DFT results

SnMgO2 (#6), at 16 GPa | PBE+D3(BJ) | volume 13 A^3/atom
Mg3SeTe2 (Imm2), +1.5% biaxial strain in the (010) plane | DFT (PBEsol) | volume 31 A^3/atom
In3As2Sb (#119) | TPSS | theoretical bandgap energy 0.0 eV
NaTiV2O6 (#8) | DFT (PBEsol) | ρ 3.744 g cm⁻³ | mean NN distance 1.960 Å | a-axis lattice constant 13.62 Å | b 2.947 Å | cell parameter along the c axis 6.394 Å | angle between the a and c axes of the conventional cell 111.8 deg
GaAlPAs (#25), +1% biaxial strain in the (001) plane, other dimensions held | DFT (PBEsol) (remark: doubtful) | static dielectric constant 13
AuTeI (#14) | GLLB-SC | theoretical bandgap energy 1.5 eV; vs experimental value: optical gap = 0.9 eV (approximate value, spectral reflectance)
Fe3IrPt3Ni5 (#47) | MACE-MPA-0 (machine-learned potential) (remark: without LO-TO splitting) | top zone-centre optical mode 246 cm^-1
Y2GeMoS8 (I-4m2), -3% biaxial strain in the (001) plane | DFT (PBE) | theoretical bandgap energy 0.6 eV